Calculated properties

When the reaction SiMe2(C2H4CF3)(NMe2) → C7H15F3NSi* + H* (by C-H scission; SiMe2(C2H4CF3)(NMe2) = (dimethylamino)dimethyl(3,3,3-trifluoropropyl)silane) on bare Ru(0001) (1.01 nm² cell) is calculated with r2SCAN+rVV10 (remark: not checked against measurements), the reaction energy (from the separated reactants to the adsorbed products, with the surface annealed) is -2.45 eV.